{"formula": "outward diffusion of H at the stepped Ir(211) surface", "case": "the most weakly bound atom of an adsorbed layer of 15.1 H atoms/nm² (11 per cell), with the others left on the surface, from its most stable site up to 2.15 Å deep to that on the surface, no tunneling", "xc": "rev-vdW-DF2 + harmonic transition-state theory", "remark": "not checked against measurements; a lower route may have been missed; almost no barrier, so only a formal rate", "log₁₀(k/s⁻¹) at 200 °C": 12.5, "log₁₀(k/s⁻¹) at 300 °C": 12.6, "log₁₀(k/s⁻¹) at 400 °C": 12.7}
{"formula": "amorphous indium-zinc oxide (2:1 In:Zn)", "case": "O atom (bonded to 2 In and 2 Zn; 3.99 Å from the defect) at an O vacancy with one H 3.3 Å away (charge -1; as H on metal; the missing O was bonded to 3 In and 1 Zn; the metals nearest to the vacant site are In at 1.8 Å, In at 1.9 Å, In at 2.0 Å, In at 3.4 Å and In at 3.5 Å)", "xc": "HSE06 on r2SCAN geometries", "remark": "such values missed their lab check; a learned potential made the glass; metals trap two of the electrons, and in HSE06 such forms are almost never as stable as charge +1", "oxygen-17 quadrupolar coupling C_Q [MHz]": 2.26}
{"formula": "the gas-phase ligand exchange MoOCl4 + Al(N(CH3)2)3 → MoO(N(CH3)2)Cl3 + Al(N(CH3)2)2Cl", "xc": "r2SCAN-D4//ωB97X-D3(BJ)", "remark": "not checked against measurements", "ΔH of reaction at 298 K [kJ/mol]": -119.1}
{"formula": "Ta at the Σ27 (115)[1-10] symmetric tilt grain boundary in fcc Cu", "case": "one solute atom per 1.00 nm²", "xc": "RPBE", "remark": "the same calculation in r2SCAN missed its lab check", "impurity segregation energy from substitutional solution in bulk copper, energetically most favourable site (negative if bound) [eV]": -0.42}
{"formula": "product complex of the gas-phase silylation Ru(acac)2(CO)2 + SiH2Cl2 → Ru(SiHCl2)(acac)(CO)2 + Hacac", "case": "singlet; Hacac: acetylacetone (enol), acac: acetylacetonate", "xc": "ωB97X-D3(BJ)", "ΔS(298 K, 1 bar) relative to separated reactants [J/(mol K)]": -163.7, "Hirshfeld fragment charge (first reactant) [e]": 0.06}
{"formula": "amorphous In-Ga-Zn-O (In:Ga:Zn = 1:1:4)", "case": "O atom (bonded to 1 Ga and 3 Zn; 3.00 Å from the defect) at an O vacancy holding one H (charge -1; as H on metal; the missing O was bonded to 2 Ga and 2 Zn; nearest metals Zn at 1.3 Å, Ga at 1.9 Å, Ga at 2.4 Å, Zn at 2.5 Å and Zn at 2.9 Å)", "xc": "LAK on r2SCAN geometries", "remark": "such values missed their lab check; a learned potential made the glass; metals trap two of the electrons, and in HSE06 such forms are almost never as stable as charge +1", "oxygen-17 quadrupolar coupling C_Q [MHz]": -3.03}
{"formula": "α-quartz silica", "sg": "P3221, no. 154", "case": "complex of H in an interstitial position and a substitutional Zr impurity at the Si site, lowest formation energy configuration for each q", "xc": "HSE06 hybrid DFT", "remark": "not checked against measurements", "relaxation volume in charge state -1 with the Fermi level at the valence band maximum [Å3]": 29.5, "relaxation volume (charge state -1, electron reservoir at the CBM) [Å3]": 12.6, "dΔE_f/dε for (001) in-plane biaxial strain (positive in tension), q = -1, ε_F = 0 at the VBM [meV/%]": -92, "strain sensitivity of the defect formation energy under [100] uniaxial tensile stress, signed minimum over orientations (q = -1, Fermi level at VBM) [meV/%]": -77, "max. dE_f/dε over orientations (uniaxial stress ∥ [100], tensile ε > 0, q = -1, E_F = E_VBM) [meV/%]": -7}
{"formula": "encounter complex for gas-phase conversion of VCl4 and AlH(CH3)2 into VHCl3 and Al(CH3)2Cl by ligand exchange", "case": "2S+1 = 2", "xc": "r2SCAN-D4//ωB97X-D3(BJ)", "remark": "not checked against measurements", "ΔH_298 with respect to the isolated reactants [kJ/mol]": -23.6}
{"formula": "zinc blende ZnTe", "case": "substitutional Si impurity at the Te site, q = -2", "xc": "r2SCAN meta-GGA", "diagonal element of the isotropic on-site force-constant matrix of Si [eV/Å²]": 11.8}
{"formula": "zircon-type hafnium silicate", "case": "complex of a substitutional N impurity at the O site and a substitutional F impurity at the O site, lowest formation energy configuration for each q", "xc": "HSE06 hybrid DFT", "remark": "the supercell may bias an open shell's anisotropy; its two charges lie on unlike sites or axes; not checked against measurements", "(+1/0) charge transition level above the VBM at -1.5% hydrostatic volume change [eV]": 2.124, "(+1/0) charge transition level above the VBM at +1.5% hydrostatic volume change [eV]": 2.157, "(+1/0) charge transition level above the VBM at -2% biaxial strain in the (001) plane [eV]": 2.089, "(+1/0) charge transition level above the VBM at +2% biaxial strain in the (001) plane [eV]": 2.167, "defect level E(+1/0) − E_v in the most stable orientation, uniaxially stressed along [100] to -1% strain [eV]": 2.164, "defect level E(+1/0) − E_v in the most stable orientation, uniaxially stressed along [100] to +1% strain [eV]": 2.184}
{"formula": "(0001) surface of β-Si3N4 covered with NH2 (6.0 nm⁻²) and NH (6.0 nm⁻²)", "case": "reaction N-H* + Ge(NMe2)4 → N-Ge(NMe2)3* + HNMe2 (first ligand exchange), calculated in a cell of 1.50 square nanometers", "xc": "r2SCAN+rVV10", "TS bond length of the new H-N bond [angstrom]": 1.08, "TS bond length of the new Ge-N bond [angstrom]": 2.38, "TS bond length of the scissile N-H bond [angstrom]": 1.68, "TS bond length of the scissile Ge-N bond [angstrom]": 2.07}
{"formula": "(110)-oriented In0.5Ga0.5As with a clean surface", "case": "etch step (*As)2(*AsBr)InBr → the surface without it + InBr(g) (InBr leaving; once the site has reacted with 1 Br2), simulation cell with a 1.46 nm² cross-section parallel to the surface", "xc": "r2SCAN+rVV10", "remark": "not checked against measurements; the alloy is an ordered stand-in", "overall reaction energy to the desorbed products [eV]": 2.74, "product desorption energy [eV]": 1.27}